crystal  space group  system  functional  remark  result
InGa₂Te₃  C2/m  -  vdW-DF-cx  doubtful: it includes the strain energy of another functional's geometry  ΔH_f -0.30 eV per atom
CrCo₅  Pm  -  r2SCAN meta-GGA  doubtful  V/N 10.9 Å³/atom
W2Sn2S7Se  Cm  neutral Sn-on-W antisite, 36-atom cell  DFT-LDA  -  D(E) averaged from about 0.4 eV below to about 0.4 eV above E_F 0.287 states/eV per atom
Co₄ZnAl₅  P4/mmm  -  BEEF-vdW  doubtful: it includes the strain energy of another functional's geometry  ΔH_f -0.45 eV per atom